BEEF-vdW run on Si2Ge3C3 (Cm) finished: computed band gap E_g = 0.62 eV
HSE06 hybrid DFT run on rhombohedral LiSn3BiTe5 (11-20) (R3m, no. 160), 8.8 Å thick film finished: computed band gap E_g = 1.08 eV
HSE06 hybrid DFT run on Hf2Zn3, slab model of the (001) surface, ~8 Å thick finished: computed band gap E_g = 0.00 eV
HSE06 hybrid DFT run on cubic Sr2NF (001) (Fd-3m, no. 227), 10.6 Å thick film finished: computed band gap E_g = 1.64 eV
HISS run on tetragonal Ta6PdRhPt4 (I4/mmm, no. 139) finished: computed band gap E_g = 0.00 eV
vdW-DF2 run on orthorhombic Ga2AlPAs2 (010) (Imm2, no. 44), 4.0 Å thick film finished: computed band gap E_g = 1.75 eV
HSE06 hybrid DFT run on trigonal Ca2SnTe3 (11-20) (P-3m1, no. 164), 8.9 Å thick film finished: computed band gap E_g = 1.87 eV
HSE03 run on MgIn2As2, slab model of the (10-10) surface, film thickness ~10 Å, plane indexed on the ordered lattice finished: computed band gap E_g = 0.00 eV
HSE06 hybrid DFT run on YNb2B6, slab model of the (10-10) surface, thickness ≈ 14 Å, indexed as {11-20} in the underlying hexagonal cell, Cr substituted for the outermost Nb finished: computed band gap E_g = 0.00 eV
HSE03+SOC run on HfTeSe4 (C2/m), sheet, 2 layers finished: computed band gap E_g = 1.03 eV
HSE06 hybrid DFT run on GdTaO4 (P2/c), (010) surface, 5.5 Å film (remark: doubtful: the k-points may have missed a band edge, or a crossing of bands) finished: computed band gap E_g = 6.13 eV
WC run on orthorhombic CsPO2H2 (Pnma, no. 62) finished: computed band gap E_g = 5.20 eV
GGA-PBEsol run on ZrPd2Zn2 (P4/mbm), (100) surface, 11.0 Å film finished: computed band gap E_g = 0.00 eV
HSEsol run on TiPtGa (P63/mmc), (11-20) surface, 8.7 Å film finished: computed band gap E_g = 0.00 eV
HSE06 hybrid DFT run on Ti4InC2P (P-6m2) finished: computed band gap E_g = 0.00 eV
HISS run on Ga2AsSb (Pmn21), (100) surface, 10.4 Å film finished: computed band gap E_g = 1.42 eV [expt.: bulk GaAs0.5Sb0.5 (alloy, F-43m): band gap 0.81 eV]
WC run on tetragonal AuZn2Ga (P4/mmm, no. 123) finished: computed band gap E_g = 0.00 eV
LAK run on monoclinic Y6As5Bi (C2/m, no. 12) finished: computed band gap E_g = 0.00 eV
GGA-PBEsol run on Au3CuIn, slab model of the (100) surface, thickness t ≈ 8 Å (ordered-cell indices), Sn substitution at the outermost In sites finished: computed band gap E_g = 0.00 eV
HSE06 hybrid DFT run on Ba2YOsO6 (Fm-3m), (110) surface, 5.9 Å film (remark: not the ground state) finished: computed band gap E_g = 1.36 eV
HSE12 run on hexagonal LaB7C (P-6m2, no. 187) finished: computed band gap E_g = 0.00 eV
HSEsol run on orthorhombic Al7BSb8 (Imm2, no. 44) finished: computed band gap E_g = 0.74 eV
GGA-PBEsol run on hexagonal Sc2Mn3Ge (P63/mmc, no. 194) finished: computed band gap E_g = 0.00 eV
HLE17 run on tetragonal Nb2WCrC2 (P4mm, no. 99) finished: computed band gap E_g = 0.00 eV